Simulation summary

With r²SCAN+rVV10, we obtain for intermetallic RbKSn₂Bi₂ (P3m1, #156) an electron density of states mass of 0.24 m_e, an effective density of conduction states at 300 K of 2.9e+18 per cm³, a distance to the next conduction band of 0.41 eV, a hole mass of 0.20 m_e, a hole density of states mass of 0.68 m_e and an effective density of valence states at 300 K of 1.4e+19 per cm³. Calculations on K2IrH6 (Fm-3m) with HSE06 yield a theoretical least direct gap of 2.23 eV. With r2SCAN, we obtain for Sc4PdZn2Ga (R-3m) a shear modulus of 47.0 GPa, a Young's modulus of 120 GPa, a Poisson ratio of 0.28, a density of 5.51 g/cm³, a hydrostatic bulk modulus of 91.8 GPa and a universal anisotropy index of 0.94. With r²SCAN shifted to the HSE06 gap, we obtain for intermetallic TaFeOsGa (F4̄3m, #216) a refractive index at long wavelengths of 4.42, an electronic permittivity of 19.5, a refractive index at 589 nm of 5.16, an onset of direct absorption at 1 per μm of 1.75 eV, a theoretical onset above band gap of 0.62 eV and an onset of direct absorption at 10 per μm of 2.14 eV. With r2SCAN, we obtain for MnCoGe4 (I4/m) a volume of 15.1 Å³ per atom. With r2SCAN, we obtain for Y₃MgRhIr₂In₂ (Amm2, #38) a volume of 21.0 Å³ per atom. Calculations on P₄O₇S (P1̄, #2) with r²SCAN+rVV10 yield an elastic constant (C44) of 11.7 GPa, an elastic constant (C55) of 6.2 GPa, an elastic constant (C66) of 7.6 GPa, an elastic constant (C14) of 1.3 GPa, an elastic constant (C15) of 1.8 GPa and an elastic constant (C16) of 1.2 GPa. With HSE06, we obtain for LiCl2 (P-1) a theoretical least direct gap of 4.15 eV and a theoretical band gap with spin-orbit coupling of 4.15 eV. With r2SCAN, we obtain for calcium gold germanide (Ca₂Au₆Ge₃) (P6̄2m, #189) a wavelength (dip in reflectance) of 410 nm and a reflectance (dip in reflectance) of 41 %. Calculations on intermetallic La₈CoNiPt₂ (P2/m, #10) with r2SCAN yield a nearest neighbours (La–Co) of 2.74 Å, a nearest neighbours (La–Ni) of 2.85 Å and a nearest neighbours (La–Pt) of 2.87 Å. Calculations on indium hafnium sulfide (In₂HfS₃) (P2₁/m, #11) with r²SCAN+rVV10 yield a volume of 24.2 Å³ per atom. Calculations on intermetallic Nb₆NiRu (Pm3̄, #200) with r2SCAN yield a log moment slope with log volume of 10.5 and a hydrostatic bulk modulus of 204 GPa.